First-principles data

| Crystal | Case | Theory | Remark | Result |
|---|---|---|---|---|
| gaseous Ru(SiHCl2)Cl3 | - | ωB97M-V//ωB97X-D3(BJ) | - | energy of the singlet state with respect to the triplet state 3.1 kJ/mol |
| gaseous IrO(acac)(cod) | acac: acetylacetonate, cod: 1,5-cyclooctadiene | ωB97M-V//ωB97X-D3(BJ) | strong spin-orbit coupling is left out | energy of the singlet state with respect to the triplet state 43.0 kJ/mol |
| gaseous Ni(CH3C(O)O)Cl | - | ωB97M-V//ωB97X-D3(BJ) | the singlet is spin-contaminated, so the true gap may be twice this | energy of the singlet state with respect to the triplet state 42.6 kJ/mol |
| gaseous NiH(dmap) | dmap: 1-dimethylamino-2-propoxide | PBE0-D3(BJ)//ωB97X-D3(BJ) | the singlet is spin-contaminated, so the true gap may be twice this | energy of the singlet state with respect to the triplet state 32.2 kJ/mol |
| gaseous IrH(CH3O)Cl3 | - | PW6B95-D3(BJ)//ωB97X-D3(BJ) | the singlet is spin-contaminated, so the true gap may be twice this; strong spin-orbit coupling is left out | energy of the singlet state with respect to the triplet state 15.0 kJ/mol |
| gaseous Ru(CH3)2Cl2 | - | r²SCAN-D4//ωB97X-D3(BJ) | - | energy of the singlet state with respect to the triplet state 21.0 kJ/mol |
| gaseous IrO(C2H4)(acac) | acac: acetylacetonate | ωB97M-V//ωB97X-D3(BJ) | the singlet is spin-contaminated, so the true gap may be twice this; strong spin-orbit coupling is left out | energy of the singlet state with respect to the triplet state 33.4 kJ/mol |
| gaseous Mo(OSi(NH2)3)(N(CH3)2)3 | - | r²SCAN-D4//ωB97X-D3(BJ) | - | energy of the singlet state with respect to the triplet state 19.6 kJ/mol |
| gaseous Pt(CH3O)2F4 | - | r²SCAN-D4//ωB97X-D3(BJ) | the singlet is spin-contaminated, so the true gap may be twice this; strong spin-orbit coupling is left out | energy of the singlet state with respect to the triplet state 3.7 kJ/mol |
| gaseous Ru(NH2NH)Cl3 | - | PW6B95-D3(BJ)//ωB97X-D3(BJ) | - | energy of the singlet state with respect to the triplet state 8.5 kJ/mol; energy of the quintet relative to the triplet 43.6 kJ/mol |
| gaseous Re(SiCl3)Cl4 | - | PBE0-D3(BJ)//ωB97X-D3(BJ) | the singlet is spin-contaminated, so the true gap may be twice this; strong spin-orbit coupling is left out | energy of the singlet state with respect to the triplet state 29.0 kJ/mol |
| gaseous Ni(C2H5)Cl2I | - | ωB97M-V//ωB97X-D3(BJ) | spin-contaminated; a ground state's spin is unsure; a species has a lower, rearranged form | energy of the singlet state with respect to the triplet state 3.9 kJ/mol |
| gaseous Pt(NH2)F5 | - | PBE0-D3(BJ)//ωB97X-D3(BJ) | the singlet is spin-contaminated, so the true gap may be twice this; strong spin-orbit coupling is left out | energy of the singlet state with respect to the triplet state 4.8 kJ/mol |